{"formula": "gaseous Mo(CO)5(PH3)⁻", "case": "doublet, anion of: pentacarbonyl(phosphine)molybdenum", "xc": "ωB97X-D3(BJ)", "remark": "the ion is at best metastable", "highest Hirshfeld spin density on any one CO ligand": 0.19, "Hirshfeld spin population (Nα − Nβ) of the phosphine moiety": 0.22}
{"formula": "protonation of adsorbed acac by N2H4* to form Hacac* and NH2NH* on Ir(211)", "case": "Hacac: acetylacetone (enol), acac: acetylacetonate", "xc": "r2SCAN+rVV10//rev-vdW-DF2", "remark": "not checked against measurements", "ΔrE for separately adsorbed species [eV]": 0.03}